## a 2-atom Ni cluster on Si(111), with one H on each top Si atom, lowest form found, including any reaction with the surface
HSE06+D3(BJ)//r²SCAN+rVV10 results
remark: the same calculation in r2SCAN+rVV10 missed its lab check; it reacts with the surface, and a lower structure may well be missing
per-atom atomization energy of the supported cluster, to free atoms and the bare surface: 2.82 eV

## a 2-atom Pt cluster on TiN(111), with a full layer of F in the places of the next N, lowest form found, including any reaction with the surface
DFT-PBEsol results
remark: the same calculation in r2SCAN+rVV10 missed its lab check; may include a change of the surface itself; it reacts with the surface, and a lower structure may well be missing; the program warned about an electronic state; an idealized termination
per-atom atomization energy of the supported cluster, to free atoms and the bare surface: 4.51 eV

## Pt_5 cluster supported on a WS2 monolayer, lowest-energy isomer identified, without surface reaction
DFT-PBEsol results
remark: the same calculation in r2SCAN+rVV10 missed its lab check; the program warned about an electronic state
per-atom atomization energy of the supported cluster, to free atoms and the bare surface: 4.30 eV

## a 6-atom Pt cluster on bare monoclinic HfO2(-111), lowest form found, unreacted with the surface
rev-vdW-DF2 results
remark: the same calculation in r2SCAN+rVV10 missed its lab check; rests on an intact structure that is metastable against reacting with the surface; the program warned about an electronic state
per-atom atomization energy of the supported cluster, to free atoms and the bare surface: 4.34 eV